DFT (r2SCAN) predicts that an In atom occupying a Ga lattice site (InGa) in corundum-type Ga$_2$O$_3$ (charge state q = 0) has an off-center displacement of In of 0.08 Å.

DFT (r2SCAN) predicts that an In atom occupying an Al lattice site (InAl) in zinc-blende AlP (F$\bar{4}$3m, No. 216) (charge state q = 0) has an off-center displacement of In of 0.00 Å.

DFT (r2SCAN) predicts that an In substitutional (InC) in C (Fd$\bar{3}$m, No. 227) (q = -1) has an off-center displacement of In of 0.00 Å.

DFT (r2SCAN) gives an In atom occupying a C lattice site (InC) in 4H-SiC (P6$_3$mc, No. 186) (4H, C(h) site, charge state +1, 2 unpaired electrons) an off-center displacement of In of 0.07 Å.

DFT (r2SCAN) gives In on Si's site in zinc-blende GeSi (F-43m) (ordered model, charge -1) an off-center displacement of In of 0.00 Å.